Computed values

compound  system  theory  remark  result
La40O60 glass  Na_i center, site-averaged, EF at the VBM, referenced to bcc Na  r²SCAN  the same calculation in HSE06 failed its lab check; a learned potential made the glass  formation energy (charge +1) -2.44 eV; formation energy (charge 0) 0.81 eV
Ti33.33O66.67 glass  Os_Ti center, site-averaged, EF at the VBM, relative to hcp Os and ω-Ti  r²SCAN  the same calculation in HSE06 failed its lab check; a learned potential made the glass  formation energy (charge +2) 4.53 eV; formation energy (charge +1) 5.80 eV; formation energy (charge 0) 7.85 eV; formation energy (charge -1) 10.33 eV; formation energy (charge -2) 12.99 eV
Hf33.33O66.67 glass  Mg_i center, site-averaged, EF at VBM, referenced to hcp Mg  r²SCAN  the same calculation in HSE06 failed its lab check; a learned potential made the glass  formation energy (charge +2) -6.57 eV; formation energy (charge +1) -2.85 eV; formation energy (charge 0) 0.97 eV
a-In0.1429Ga0.1429Zn0.1429O0.5714  Cl-on-O substitution, avg. over sites, EF = 0 at the VBM, Cl2 and O2 molecule references  HSE  this method failed its lab check; a learned potential made the glass  formation energy (charge +1) -0.44 eV